Simulation summary

When V6Mo5Ru (Immm) is calculated with DFT (r2SCAN), the hyperbolic spectral bandwidth Δ(ħω) is 0.00 eV and the average interband contribution to Im(ε) in the 800–2500 nm range is 42.
When Ba3Au9Sn2 (Immm) is calculated with DFT (r2SCAN), the hyperbolic spectral bandwidth Δ(ħω) is 0.00 eV and the average interband contribution to Im(ε) in the 800–2500 nm range is 42.